- C₂Co₃O₁₀Se₂ in C2/m: hybrid DFT (HSE06) calculated widest gap near the Fermi level 3.829 eV, calculated gap between filled and empty levels 3.829 eV, largest spin moment on one atom 2.721 μB
- Sc4Pd2CuIn in R-3m: hybrid DFT (HSE06) density of states within about 0.2 eV of the Fermi level 0.496 states/eV per atom